Calculated properties

orthorhombic Ba2ZnAs2 (100) (space group Ibam, orthorhombic) by r²SCAN → ionization potential 2.73 eV
hexagonal NaBaAs (10-10) (space group P6_3/mmc, hexagonal) by r²SCAN → ionization potential 2.07 eV
orthorhombic NaSi2N3 (110) (space group Cmc2_1, orthorhombic) by r²SCAN → ionization potential 4.54 eV
In2Ti2VS6 (space group P-31m), (0001) surface by r²SCAN → ionization potential 4.26 eV